Calculated properties

LiRuZn2 in Fm-3m, No. 225 by PBEsol → lowest optical phonon at the zone centre (negative if imaginary) 181.5 cm⁻¹
Cu4S3Se in P3m1 by MACE-MPA-0 (machine-learned potential) → lowest optical phonon at the zone centre (negative if imaginary) 24.25 cm⁻¹